Crystal; Functional; Remark; Surface reaction energy ΔE, each adsorbate in its own cell [eV]
the reaction SiCl2CH3* → CH3* + SiCl2* on Si-terminated PtSi(011) (axes b < a < c); rev-vdW-DF2; not checked against measurements; -0.25